Calculated properties

amorphous HfO2 with 6.7 OH per nm², tetrakis(tert-butoxo)hafnium adsorbed on a full inhibitor layer of trimethoxy(propyl)silane (bound by Si(nPr)(OMe)3 + H* → SiC5H13O2* + CH4O; 2.5 per nm²), 1.19 nm² cell by rev-vdW-DF2//r2SCAN+rVV10 (remark: not checked against measurements; crowded by its periodic images; one patch of a glass that a learned potential made) -> ΔE$_{ads}$ for the molecularly adsorbed state (negative = stable) -0.81 eV